{"formula": "AlTi₂O₅", "sg": "Cmcm, #63", "xc": "r2SCAN meta-GGA", "D_calc [g/cm3]": 3.89, "E_hull (compound itself excluded from the hull) [meV atom⁻¹]": 27, "cohesive energy [eV atom⁻¹]": 6.64}
{"formula": "InB₃O₆", "sg": "C2, #5", "xc": "r2SCAN meta-GGA", "D_calc [g/cm3]": 3.37, "E_hull (compound itself excluded from the hull) [meV atom⁻¹]": 43, "cohesive energy [eV atom⁻¹]": 6.17}
{"formula": "KRhCd3", "sg": "Imma", "xc": "r2SCAN meta-GGA", "D_calc [g/cm3]": 5.74, "E_hull (compound itself excluded from the hull) [meV atom⁻¹]": 27, "cohesive energy [eV atom⁻¹]": 2.03, "total density of states (TDOS) at EF [per eV per atom]": 0.29}
{"formula": "Mg₈Sc₁₅InO₃₂", "sg": "R-3m, #166", "xc": "PBE0", "D_calc [g/cm3]": 3.70, "E_hull (compound itself excluded from the hull) [meV atom⁻¹]": 42}
{"formula": "perovskite NdLuO₃", "xc": "r2SCAN meta-GGA", "D_calc [g/cm3]": 8.52, "E_hull (compound itself excluded from the hull) [meV atom⁻¹]": 12}
{"formula": "cadmium metagermanate ilmenite", "sg": "R-3, #148", "xc": "r2SCAN+rVV10", "D_calc [g/cm3]": 6.90, "E_hull (compound itself excluded from the hull) [meV atom⁻¹]": 1, "cohesive energy [eV atom⁻¹]": 4.49, "experiment": "CdGeO3 (diopside type, C2/c): density = 5.7 g/cm³ (direct density measurement)"}
{"formula": "SrCa₅O₆", "sg": "C2/m, #12", "xc": "DFT-LDA", "D_calc [g/cm3]": 3.91, "E_hull (compound itself excluded from the hull) [meV atom⁻¹]": 19}
{"formula": "ScNbC2", "sg": "R-3m", "xc": "r2SCAN meta-GGA", "D_calc [g/cm3]": 5.71, "E_hull (compound itself excluded from the hull) [meV atom⁻¹]": -39, "cohesive energy [eV atom⁻¹]": 7.17, "total density of states (TDOS) at EF [per eV per atom]": 0.13}
{"formula": "VIr₂", "sg": "I4₁/amd, #141", "xc": "r2SCAN meta-GGA", "D_calc [g/cm3]": 17.43, "E_hull (compound itself excluded from the hull) [meV atom⁻¹]": 35, "cohesive energy [eV atom⁻¹]": 6.84, "total density of states (TDOS) at EF [per eV per atom]": 0.65}
{"formula": "LaAlGe₂O₇", "sg": "P2₁/c, #14", "xc": "r2SCAN meta-GGA", "D_calc [g/cm3]": 5.12, "E_hull (compound itself excluded from the hull) [meV atom⁻¹]": 2, "cohesive energy [eV atom⁻¹]": 5.86}
{"formula": "Ba₃Sr₄O₇", "sg": "R-3m, #166", "xc": "r2SCAN meta-GGA", "D_calc [g/cm3]": 5.50, "E_hull (compound itself excluded from the hull) [meV atom⁻¹]": 23, "cohesive energy [eV atom⁻¹]": 5.22}
{"formula": "Zn₂BeO₃", "sg": "Cc, #9", "xc": "r2SCAN+rVV10", "D_calc [g/cm3]": 5.33, "E_hull (compound itself excluded from the hull) [meV atom⁻¹]": 44, "cohesive energy [eV atom⁻¹]": 4.71}
{"formula": "UPtGa₅", "sg": "P4/mmm, #123", "xc": "r2SCAN meta-GGA", "D_calc [g/cm3]": 10.09, "E_hull (compound itself excluded from the hull) [meV atom⁻¹]": -24, "cohesive energy [eV atom⁻¹]": 4.16, "total density of states (TDOS) at EF [per eV per atom]": 0.41}
{"formula": "LiMg2", "sg": "I4/mmm", "xc": "r2SCAN meta-GGA", "D_calc [g/cm3]": 1.49, "E_hull (compound itself excluded from the hull) [meV atom⁻¹]": -11, "cohesive energy [eV atom⁻¹]": 1.72, "total density of states (TDOS) at EF [per eV per atom]": 0.30}
{"formula": "Sb₂Se₂S", "sg": "Pnma, #62", "xc": "r2SCAN+rVV10", "D_calc [g/cm3]": 5.30, "E_hull (compound itself excluded from the hull) [meV atom⁻¹]": 0, "cohesive energy [eV atom⁻¹]": 3.11}
{"formula": "Y₄PtO₄(PO₄)₃", "sg": "P1, #1", "xc": "r2SCAN meta-GGA", "D_calc [g/cm3]": 5.27, "E_hull (compound itself excluded from the hull) [meV atom⁻¹]": 156, "cohesive energy [eV atom⁻¹]": 6.06}
{"formula": "DyNiSn", "sg": "Pnma, #62", "xc": "r2SCAN meta-GGA", "D_calc [g/cm3]": 9.37, "E_hull (compound itself excluded from the hull) [meV atom⁻¹]": -43, "total density of states (TDOS) at EF [per eV per atom]": 0.53}
{"formula": "LuSc₁₅In₃₂O₇₂", "sg": "P3, #143", "xc": "r2SCAN meta-GGA", "D_calc [g/cm3]": 6.31, "E_hull (compound itself excluded from the hull) [meV atom⁻¹]": 42, "cohesive energy [eV atom⁻¹]": 5.36}
{"formula": "thallic fluoride (TlF₃)", "sg": "Immm, #71", "xc": "r2SCAN meta-GGA", "D_calc [g/cm3]": 7.47, "cohesive energy [eV atom⁻¹]": 3.11, "experiment": "TlF3 (orthorhombic, Pnma): density = 8.65 g/cm³"}
{"formula": "Sr4CaO5", "sg": "C2/m", "xc": "r2SCAN meta-GGA", "D_calc [g/cm3]": 4.74, "E_hull (compound itself excluded from the hull) [meV atom⁻¹]": 19, "cohesive energy [eV atom⁻¹]": 5.34}
{"formula": "Li₄Ag₃", "sg": "Immm, #71", "xc": "r2SCAN meta-GGA", "D_calc [g/cm3]": 5.23, "E_hull (compound itself excluded from the hull) [meV atom⁻¹]": 11, "cohesive energy [eV atom⁻¹]": 2.28, "total density of states (TDOS) at EF [per eV per atom]": 0.31}
{"formula": "CrP₂O₇", "sg": "P2₁, #4", "xc": "r2SCAN+U", "D_calc [g/cm3]": 3.04, "E_hull (compound itself excluded from the hull) [meV atom⁻¹]": 24}
{"formula": "CuZn2AlSe4", "sg": "I-4", "xc": "r2SCAN+rVV10", "D_calc [g/cm3]": 5.10, "E_hull (compound itself excluded from the hull) [meV atom⁻¹]": 2, "cohesive energy [eV atom⁻¹]": 3.54}
{"formula": "Mg₂Ni₃P", "sg": "R-3m, #166", "xc": "r2SCAN meta-GGA", "D_calc [g/cm3]": 5.61, "E_hull (compound itself excluded from the hull) [meV atom⁻¹]": -42, "cohesive energy [eV atom⁻¹]": 3.94, "total density of states (TDOS) at EF [per eV per atom]": 0.53}